- tetragonal GeSi7 [No. 115]: PET-OMat-S (machine-learned potential) directionally averaged lattice thermal conductivity κL at 300 K 61.18 W/(m K), lattice contribution to the thermal conductivity normal to the c axis at 300 K 70.76 W/(m K), c-axis phonon thermal conductivity κph at T = 300 K 42.02 W/(m K), directionally averaged lattice thermal conductivity at 300 K without isotope scattering 67.30 W/(m K)